A neutral In-site vacancy in indium monoantimonide (InSb) (periodic cell with 32 atoms) was studied in PBE, where its mean outward shift of the defect site's first shell of neighbours equals -0.463 Å and its largest shift of a host atom equals 0.463 Å. Within PBE+D3(BJ), a neutral S-on-Al antisite defect (next to 1 Al and 3 Se) in Al₂SSe [P6̄m2] (periodic cell with 72 atoms) is found to have a mean outward shift of the defect site's first shell of neighbours of 0.041 Å and a largest shift of a host atom of 0.559 Å.